Simulation summary

Within PBEsol on HSE06 geometries, Ta on Hf's site next to Zr on Hf's site in HfO2 in Pca21 (charge 0, spin 1/2, about C1 symmetry, nucleus: Hf with 7 O at 2.04 to 2.25 Å, 3.52 Å from the atom with the most spin) (remark: hardly checked against measurements for such a metal; the electron may be partly the host's own; the isotropic part lacks core polarization) is found to have a ¹⁷⁷Hf Fermi contact hyperfine interaction of 10.5 MHz and a dipolar ¹⁷⁷Hf hyperfine coupling constant T (A∥ = a_iso + 2T) of -0.30 MHz.

The Ru_Si defect in 4H-silicon carbide (4H polytype, charge +1, spin 1/2, on the hexagonal site of Si, about C1 symmetry, nucleus: Si with 4 C at 1.87 to 1.92 Å, 3.1 Å from the atom with the most spin) was studied in PBEsol on HSE06 geometries (remark: sensitive to the k-mesh; the isotropic part lacks core polarization), where its isotropic part of the ²⁹Si hyperfine tensor equals -29.5 MHz and its axial spin-dipolar term b of the ²⁹Si A-tensor (A∥ = a_iso + 2b) equals -3.63 MHz.

Within DFT (r2SCAN), the Al_In–N_O pair in bixbyite indium sesquioxide in Ia-3, No. 206 (charge 0, C1 symmetry, local vibrational mode: the highest of 3) (remark: its lab check passed, but had no case like this; may lie within the host's longitudinal optical band) is found to have a harmonic frequency ω of 638 1/cm.

Within binary-encounter-Bethe (BEB) theory on Hartree-Fock orbitals with an ωB97M-V threshold, gaseous P(OH)(OiPr)2 (name: hydroxydiisopropoxyphosphine) (remark: not checked against measurements) is found to have an electron energy at which the ionization cross section peaks of 82 eV.

Ni2Si with an amorphous structure (melt-quenched, ferromagnetic initial moments) was studied in DFT-PBEsol (remark: a learned potential made the glass), where its rough Ni-derived fraction of the atom-projected DOS at the Fermi level equals 93 % and its rough Si-derived fraction of the atom-projected DOS at the Fermi level equals 7 %.

An O atom (bonded to 3 In and 1 Ga; 3.60 Å from the defect) at interstitial H (charge -1; as H on metal; nearest metals Ga at 1.6 Å, Ga at 2.9 Å, In at 3.0 Å, Zn at 3.5 Å and Ga at 3.5 Å) in amorphous In-Ga-Zn oxide (In:Ga:Zn = 3:2:1) was studied in HSE06 on r²SCAN geometries (remark: such values missed their lab check; a learned potential made the glass; usually not the lowest form at this charge), where its ¹⁷O NMR quadrupolar coupling parameter C_Q equals -1.54 MHz.

NO on Rh(100) was studied in rev-vdW-DF2, where its ΔZPVE on adsorption equals 0.07 eV, its Bader charge on the adsorbate (net) equals -0.37 e, its ΔΦ (after minus before adsorption) at one adsorbate per 1.16 nm² equals 0.12 eV and its highest adsorbate normal-mode frequency (harmonic approximation) equals 1586 1/cm.

Within HSE06-D3(BJ)//r²SCAN+rVV10, the etch step (*Br)(*O)(*OH)2AlBr2 → the surface without it + AlBr3(g) (AlBr3 leaving; once the site has reacted with 3 HBr) on clean amorphous Al2O3 surface (at the Al that starts bonded to O at 1.86, O at 1.92, O at 1.96, Br at 2.42, Br at 2.60 and Br at 2.65 Å, whose 1.92 Å bond breaks, whose 1.86 Å bond breaks, whose 1.96 Å bond breaks, 1.11 nm² cell) (remark: one patch of a glass that a learned potential made) is found to have a calculated HOMO–LUMO gap of the thin slab before the step, including surface states of 4.05 eV, a vacuum-referenced highest occupied eigenvalue of the slab prior to the step of -7.74 eV, a slab LUMO energy vs. vacuum before the reaction step of -3.70 eV, a calculated thin-slab band gap including surface states after the reaction step and removal of any gaseous product of 5.29 eV, an E_HOMO − E_vac of the slab (after the step, any gaseous product desorbed) of -7.61 eV and a vacuum-referenced energy of the slab's lowest unoccupied state after reaction and desorption of any volatile product of -2.32 eV.

The etch step Br2(g) → Br (on a further Ge) + Br (on the site's own Ge), with the surface's Ge-Ge and Ge-Ge parted, and Ge-H formed (the first reaction of Br2 near the Ge-Ge chain bond of (*Ge)(*GeH)2GeH) on Ge(110) with a monolayer of H (one on each outermost Ge atom) (A_cell = 1.36 nm²) was studied in HSE06-D3(BJ)//r²SCAN+rVV10 (remark: its k-points omit Γ, so the gap may be too wide), where its calculated HOMO–LUMO gap of the thin slab before the step, including surface states equals 2.47 eV, its vacuum-referenced highest occupied eigenvalue of the slab prior to the step equals -5.14 eV, its slab LUMO energy vs. vacuum before the reaction step equals -2.67 eV, its calculated HOMO–LUMO gap of the thin slab at the transition state, including surface states equals 1.60 eV and its calculated gap between the highest occupied and lowest unoccupied levels of the thin slab with adsorbed products, including surface states equals 1.62 eV.

An In atom (bonded to 5 O at 2.07 to 2.28 Å) in amorphous In-Ga-Zn oxide (In:Ga:Zn = 5:1:6) (defect-free, quenched sample 6) was studied in r²SCAN with semicore states (remark: such values missed their lab check, which had only other elements; a learned potential made the glass), where its ¹¹⁵In quadrupole coupling C_Q (eQV_zz/h) equals 317 MHz.

Within HSE06 ΔSCF on r²SCAN geometries, a metal with a share of the trapped electrons at an O vacancy holding one H (charge -1; with two electrons trapped on metals) in amorphous InGaZnO4 with a low mass density of 5.24 g cm⁻³ (remark: not checked against measurements; a learned potential made the glass; some sites may ionize in a larger cell; some sites include a lasting rearrangement of the glass; most sites are probably less stable than at charge +1) is found to have a 1σ spread of the In 3d core-level binding-energy shift over 28 sites where that atom is In of 0.41 eV.

O interstitial in amorphous In-Ga-Zn-O (In:Ga:Zn = 2:3:1) (where the defect of charge 0 is a peroxide species, first O coordinated to Ga at 1.97 Å and In at 2.33 and 2.57 Å, second to In at 2.28 and 2.43 Å) was studied in DD-PBE0 (remark: a learned potential made the glass; not checked against measurements, and a related check on crystals missed; one site in one model), where its charge-state transition level (0/-2) under the CBM equals 1.63 eV and its charge-state transition level (0/-2) referenced to the VBM equals 2.21 eV.

an adlayer of ZrCp on Al-terminated D023-ZrAl3(110) (slab cell with a surface area of 1.47 nm²) was studied in optB88-vdW//rev-vdW-DF2 (remark: not checked against measurements; a forced packing, past saturation), where its average formation energy per adsorbed species at 4.8 per square nanometre, referred to solid zirconium and the gases CH4 and H2 equals 4.42 eV and its average formation energy per adsorbed species at 5.4 per square nanometre, referred to solid zirconium and the gases CH4 and H2 equals 4.76 eV.

Ir(CH2CHCH2)2(CH2CHCH)* → Ir(CH2CHCH2)2* + CH2CHCH* on Ir(100) was studied in harmonic transition-state theory on rev-vdW-DF2 (remark: this method missed its lab check on barriers), where its log10 of the forward rate coefficient in s⁻¹ at 200 °C equals 9.8, its log10 of the forward rate coefficient in s⁻¹ at 300 °C equals 10.5, its log10 of the forward rate coefficient in s⁻¹ at 400 °C equals 10.9 and its log10 of the reverse rate constant in s⁻¹ at 300 °C, per site at unit coverages equals 3.4.

Within RPBE ΔSCF on r²SCAN+rVV10 geometries, a C atom (bonded to 3 H and N) of intact adsorbed MeNH2 on clean TiN(100) (surface coverage 0.86 nm⁻²) (remark: its lab check passed, but had no case like this) is found to have a C 1s core-level binding energy relative to EF (calibrated against one experimental peak) of 287.12 eV.

Within DFT-PBEsol, the band of the Si-O stretch of OH bonded to Si (mixed with the bend of OH bonded to Si; motion of the slab's own bonds; 5 modes per cell) at the reacting site before the step O-H* + InMe3 → O-InMe2* + CH4 on hydroxylated α-cristobalite SiO2(101) (single silanols, 4.9 OH/nm²) (1.6 nm² per periodic cell) is found to have a ⟨d⟩ of the stretching bonds of 1.641 Å.